Calculated properties

With PBEsol on r2SCAN+rVV10 geometries, we obtain for a shorted capacitor of wurtzite Al0.67Sc0.33N (0001) on Pt(111) and under Ti-ended TiN(111) (8 cation planes thick, ordered alloy with zigzag chains of the rarer cation, fcc Pt and rock-salt TiN strained to fit the film, abrupt single-domain model, polarized away from the top interface) (remark: the same calculation in HSE06 missed its lab check; the top electrode is strained by up to 5.6%) an electron barrier (interface that the polarization points away from) of 0.53 eV, an electron barrier (interface that the polarization points toward) of 1.93 eV, a hole barrier (interface that the polarization points away from) of 2.41 eV and a hole barrier (interface that the polarization points toward) of 1.01 eV.

With spin-polarized r2SCAN+rVV10 on geometries relaxed without spin, we obtain for a zero-bias junction of FE Hf₀.₅Zr₀.₅O₂(001) (Pca2_1) with Ta-terminated TaN(111) on both sides (8 cation planes thick, ordered alloy, rock-salt TaN strained to fit the film, abrupt single-domain model, polarization counted from cubic fluorite) (remark: the same calculation in HSE06 missed its lab check; an electrode reconstructed) an electron barrier (interface that the polarization points away from) of 1.10 eV, an electron barrier (interface that the polarization points toward) of 1.72 eV, a hole barrier (interface that the polarization points away from) of 3.53 eV and a hole barrier (interface that the polarization points toward) of 2.90 eV.

With TASK on r2SCAN+rVV10 geometries, we obtain for a shorted capacitor of polar (Pca21) Hf0.5Zr0.5O2 (001) between Mo(110) electrodes (8 cation planes thick, ordered alloy, at -2% biaxial strain, bcc Mo strained to fit the film, abrupt single-domain model, polarization counted from cubic fluorite) (remark: the same calculation in HSE06 missed its lab check) an electron barrier (interface that the polarization points away from) of 2.23 eV, an electron barrier (interface that the polarization points toward) of 2.33 eV, a hole barrier (interface that the polarization points away from) of 3.09 eV and a hole barrier (interface that the polarization points toward) of 3.00 eV.

Calculations on a shorted capacitor of monoclinic (P21/c) ZrO2 (001) between Ti-ended TiN(111) electrodes (8 cation planes thick, clamped to the polar phase's lattice, twofold axis a along the polar phase's long axis, rock-salt TiN strained to fit the film, abrupt single-domain model) with PBEsol with a finer k-mesh on r2SCAN+rVV10 geometries (remark: the same calculation in HSE06 missed its lab check) yield an electron barrier (mean of both interfaces) of 0.33 eV and a hole barrier (mean of both interfaces) of 3.37 eV.